Computed values

According to r2SCAN+rVV10, C11H10AgN3O3 (P2/c) has an atomic volume of 9.7 Å^3/atom.
At the r2SCAN meta-GGA level, LuHfH4 (P4/mmm) shows an atomic volume of 9.4 Å^3/atom.